{"compound": "Pb2ZnSSe2", "space_group": "P3m1", "method": "PET-MAD-S 1.6 (machine-learned potential)", "cell volume per atom [Å3/atom]": 31.3}
{"compound": "CoPdSn2", "space_group": "#164", "method": "HSE", "remark": "without LO-TO splitting", "ω_max(Γ) [cm⁻¹]": 239}
{"compound": "LaPdIrGe2", "space_group": "#119", "method": "r²SCAN", "ρλ figure of merit for c-axis transport [10⁻¹⁶ Ω m²]": 15.59}
{"compound": "Zn3In2O6", "space_group": "R3m", "method": "HSE", "cell volume per atom [Å3/atom]": 12.8}